Crystal & Symmetry & Case & Functional & Remark & Result \\
\hline
ferroelectric orthorhombic ZrO$_{2}$ & - & Co interstitial, atoms exchanged with reservoirs of the pure elements & HSE06 & a lower state may be missing; a hybrid suits this metal reservoir poorly; not checked against measurements & formation energy (charge 0, Fermi level at VBM) 3.34 eV; formation energy (charge -1, Fermi level at VBM) 8.49 eV \\
2H-MoS$_{2}$ & P6$_{3}$/mmc & Pd interstitial, dopant-favourable growth limit, μ_Pd − μ_Pd(elemental) = -0.01 eV & r²SCAN+rVV10 with HSE06 band edges & a lower state may be missing; not checked against measurements & formation energy (charge 0, Fermi level at VBM) 1.20 eV; formation energy for E$_{F}$ in the middle of the band gap 1.20 eV \\